| Crystal | Space group | Functional | Result |
|---|---|---|---|
| LiMg3Pd2AgSn3 | P3m1, #156 | r2SCAN+rVV10 | crystal density 6.43 g/cm^3; E_compound − E_competing phases -13 meV/atom; E_coh per atom 3.41 eV atom⁻¹; DOS at the Fermi level 0.32 per eV per atom |
| Cu2Nb4O11 | Cc | r2SCAN+U | crystal density 5.34 g/cm^3 |
| InSb2Se | C2/m | optB86b-vdW | crystal density 6.24 g/cm^3; E_compound − E_competing phases 61 meV/atom; DOS at the Fermi level 0.22 per eV per atom |
| Sc3AlB | Pm-3m, #221 | r2SCAN meta-GGA | crystal density 2.86 g/cm^3; E_compound − E_competing phases 161 meV/atom; E_coh per atom 4.71 eV atom⁻¹; DOS at the Fermi level 0.98 per eV per atom |
| LiYVWO6 | R3, #146 | r2SCAN+U | crystal density 6.22 g/cm^3; E_compound − E_competing phases 102 meV/atom |
| CdGa2SiP4 | I-4 | r2SCAN meta-GGA | crystal density 4.04 g/cm^3; E_compound − E_competing phases 41 meV/atom; E_coh per atom 3.49 eV atom⁻¹ |
| Zn10Ni3O16 | C2/m | r2SCAN meta-GGA | crystal density 6.17 g/cm^3; E_compound − E_competing phases 65 meV/atom; E_coh per atom 3.91 eV atom⁻¹ |
| Be3GePN5 | P21, #4 | r2SCAN meta-GGA | crystal density 4.00 g/cm^3; E_compound − E_competing phases 6 meV/atom; E_coh per atom 5.26 eV atom⁻¹ |